crystal  system  method  remark  result
gas-phase silylation reaction ZnCl2 + Si2Cl6 → Zn(SiCl3)Cl + SiCl4  -  ωB97X-D3(BJ)  -  reaction entropy at 298 K and 1 bar 11.6 J/(mol K); zero-point contribution to the reaction enthalpy 0.4 kJ/mol
SiH3N(CH3)2 + SiHCl → CH3N(CH3)SiH2SiH2Cl (insertion, gas phase)  -  ωB97X-D3(BJ)  -  reaction entropy at 298 K and 1 bar -163.2 J/(mol K); zero-point contribution to the reaction enthalpy 10.1 kJ/mol
gas-phase protolysis Cu(iPr-amd) + (CH3)2NNH2 → Cu(CH3N(CH3)NH) + HiPr-amd  HiPr-amd: N,N'-diisopropylacetamidine, iPr-amd: N,N'-diisopropylacetamidinate  ωB97X-D3(BJ)  -  reaction entropy at 298 K and 1 bar 10.6 J/(mol K); zero-point contribution to the reaction enthalpy 0.7 kJ/mol
gas-phase oxidative addition of HBr to Ru(CO)4 to form RuHBr(CO)4  -  ωB97X-D3(BJ)  -  reaction entropy at 298 K and 1 bar -150.8 J/(mol K); zero-point contribution to the reaction enthalpy 11.4 kJ/mol
gas-phase oxidative addition of Si2H6 to IrH(PF3)3 to form IrH(SiH3)2(PF3)3  -  ωB97X-D3(BJ)  -  reaction entropy at 298 K and 1 bar -196.2 J/(mol K); zero-point contribution to the reaction enthalpy 13.1 kJ/mol
the gas-phase protolysis Ta(NH2)2Cl3 + NH3 → Ta(NH2)3Cl2 + HCl  -  ωB97X-D3(BJ)  -  reaction entropy at 298 K and 1 bar -6.0 J/(mol K); zero-point contribution to the reaction enthalpy -8.6 kJ/mol
gas-phase oxidative addition of SiHCl3 to Rh(CH2CHCH2)(CO)2 to form RhH(CH2CHCH2)(SiCl3)(CO)2  -  ωB97X-D3(BJ)  a species has a lower, rearranged form  reaction entropy at 298 K and 1 bar -174.8 J/(mol K); zero-point contribution to the reaction enthalpy 4.6 kJ/mol
gas-phase reaction LaCp2(NEt2) → LaCp2 + NEt2  -  PBE0-D3(BJ)  not checked against measurements  reaction entropy at 298 K and 1 bar 202 J/(mol K)
gas-phase abstraction Rh(MeCp)(chd) + F → Rh(cyclo[C(CH2)CHCHCHCH])(chd) + HF  chd: 1,3-cyclohexadiene  ωB97X-D3(BJ)  -  reaction entropy at 298 K and 1 bar 17.3 J/(mol K); zero-point contribution to the reaction enthalpy -12.0 kJ/mol
homogeneous gas reaction WO2Cl2 + GeH4 → W(GeH3O)(OH)Cl2 (addition route)  -  ωB97X-D3(BJ)  -  reaction entropy at 298 K and 1 bar -105.0 J/(mol K); zero-point contribution to the reaction enthalpy 11.7 kJ/mol
gas-phase reaction of the precursor Rh(C2H4)2(acac) with the co-reactant Si2H6, giving Rh(C2H4)2(SiH3)2(acac) by oxidative addition  acac: acetylacetonate  ωB97X-D3(BJ)  -  reaction entropy at 298 K and 1 bar -178.4 J/(mol K); zero-point contribution to the reaction enthalpy 11.4 kJ/mol
abstraction reaction Cu(iPr-amd) + Cl -> Cu(CH3CH(CH2)NC(CH3)NCH(CH3)CH3) + HCl (gas phase)  iPr-amd: N,N'-diisopropylacetamidinate  ωB97X-D3(BJ)  -  reaction entropy at 298 K and 1 bar 16.7 J/(mol K)
bimolecular gas-phase exchange TiH(CH3)Cl2 + SiH4 → TiH2(CH3)Cl + SiH3Cl  -  ωB97X-D3(BJ)  -  reaction entropy at 298 K and 1 bar 18.3 J/(mol K); zero-point contribution to the reaction enthalpy -2.9 kJ/mol
gas-phase ligand exchange Pt(CH3)2(cod) + AlH(CH3)2 → PtH(CH3)(cod) + Al(CH3)3  cod: 1,5-cyclooctadiene  ωB97X-D3(BJ)  -  reaction entropy at 298 K and 1 bar 10.6 J/(mol K); zero-point contribution to the reaction enthalpy 0.1 kJ/mol
gas-phase reaction SiHCl3 + PH3 → PH2SiHCl2 + HCl  -  ωB97X-D3(BJ)  -  reaction entropy at 298 K and 1 bar 5.3 J/(mol K); zero-point contribution to the reaction enthalpy -2.8 kJ/mol
bimolecular gas-phase exchange NbI5 + SiH2Cl2 → NbHI4 + SiHCl2I  -  ωB97X-D3(BJ)  -  reaction entropy at 298 K and 1 bar 15.8 J/(mol K); zero-point contribution to the reaction enthalpy 0.0 kJ/mol
bimolecular gas-phase exchange WH3Cl2 + SiH4 → WH4Cl + SiH3Cl  -  ωB97X-D3(BJ)  -  reaction entropy at 298 K and 1 bar 18.4 J/(mol K); zero-point contribution to the reaction enthalpy -0.5 kJ/mol
bimolecular gas-phase exchange Ti(CH3)3Br + Al(CH3)3 → Ti(CH3)4 + Al(CH3)2Br  -  ωB97X-D3(BJ)  -  reaction entropy at 298 K and 1 bar -1.1 J/(mol K); zero-point contribution to the reaction enthalpy -2.6 kJ/mol
bimolecular gas-phase exchange SnH2(CH3)2 + SiH4 → SnH3(CH3) + SiH3CH3  -  ωB97X-D3(BJ)  -  reaction entropy at 298 K and 1 bar 4.6 J/(mol K); zero-point contribution to the reaction enthalpy 0.9 kJ/mol
gas-phase abstraction Ir(acac)(CO)2 + F → Ir(CH3C(O)CHC(CH2)O)(CO)2 + HF  acac: acetylacetonate  ωB97X-D3(BJ)  -  reaction entropy at 298 K and 1 bar 17.4 J/(mol K); zero-point contribution to the reaction enthalpy -10.3 kJ/mol
bimolecular gas-phase exchange TaH3(CH3O)2 + AlH3 → TaH4(CH3O) + AlH2(CH3O)  -  ωB97X-D3(BJ)  -  reaction entropy at 298 K and 1 bar 21.8 J/(mol K); zero-point contribution to the reaction enthalpy 3.1 kJ/mol
the gas-phase silylation ReF6 + SiHCl3 → Re(SiCl3)F5 + HF  -  ωB97X-D3(BJ)  -  reaction entropy at 298 K and 1 bar -6.9 J/(mol K); zero-point contribution to the reaction enthalpy 0.1 kJ/mol
bimolecular gas-phase exchange SiHCl(CH3)2 + AlH3 → SiH2ClCH3 + AlH2(CH3)  -  ωB97X-D3(BJ)  -  reaction entropy at 298 K and 1 bar 26.2 J/(mol K); zero-point contribution to the reaction enthalpy 1.9 kJ/mol